First-principles data

* ScCu$_{2}$O$_{4}$ [P4$_{2}$/mmc, no. 131]: r2SCAN meta-GGA volume 11 Å³/atom
* AuK$_{5}$P$_{2}$ [P6$_{3}$/mmc, no. 194]: DFT (PBE) density 2.84 g/cm³, energy above competing phases -27 meV/atom, cohesive energy 2.19 eV/atom
* MoTaC$_{2}$ [R-3m, no. 166]: r2SCAN meta-GGA density 11.63 g/cm³, energy above competing phases 157 meV/atom, cohesive energy 7.47 eV/atom, states at Fermi level 0.43 per eV per atom
* PdScGe [P-62m, no. 189]: DFT (PBE) density 7.12 g/cm³, energy above competing phases -63 meV/atom, cohesive energy 4.79 eV/atom, states at Fermi level 0.63 per eV per atom
* HfCs$_{4}$S$_{4}$ [P-42$_{1}$c, no. 114]: DFT (PBE) net magnetic moment 0.0 μB/atom
* Ni$_{2}$PbBaO$_{6}$ [P312, no. 149]: r2SCAN meta-GGA formation energy -1.4 eV/atom
* NaMnPO$_{4}$·H$_{2}$O [Pmn2$_{1}$, no. 31]: r2SCAN+U+rVV10 calculated least direct gap 3.77 eV
* Pt$_{2}$NiCo$_{5}$ [Amm2, no. 38]: r2SCAN meta-GGA density 12.87 g/cm³, energy above competing phases 0 meV/atom, cohesive energy 5.07 eV/atom, states at Fermi level 0.60 per eV per atom
* Bi$_{4}$Ni$_{3}$Lu$_{3}$ [I-43d, no. 220]: r2SCAN meta-GGA volume 22 Å³/atom
* Nb$_{3}$SrO$_{6}$ [P6$_{3}$22, no. 182]: r2SCAN meta-GGA formation energy -2.9 eV/atom
* W$_{2}$PuO$_{7}$ [Cmc2$_{1}$, no. 36]: r2SCAN meta-GGA (remark: the magnetic order is undecided) largest atomic moment 4.48 μB, magnetisation 0.00 T, size of the spin polarisation at Fermi level 0.0 %, lead of parallel spins over the best other order -3 meV per magnetic atom
* C$_{2}$H$_{4}$OBr$_{2}$ [P-1, no. 2], treated as non-magnetic: r2SCAN+D4 density 2.77 g/cm³